Calculated properties

r²SCAN gives the (100) surface of rutile-type zirconia in P4_2/mnm, No. 136 (thickness t = 12.3 Å) an ionization energy of 7.90 eV.